First-principles data

| formula | case | method | quadrupole coupling eQVzz/h of ²⁷Al [MHz] | net spin on the atom (in its Voronoi cell) [electrons] |
|---|---|---|---|---|
| aluminum nitride (AlN) | nitrogen antisite on the aluminum site (N_Al), charge -1, spin 1/2, about Cs symmetry, nucleus: Al with 4 N at 1.87 to 2.06 Å, 3.12 Å from the atom with the most spin, mean of 2 alike | DD-PBE0 on HSE06 geometries | 8.01 | 0.014 |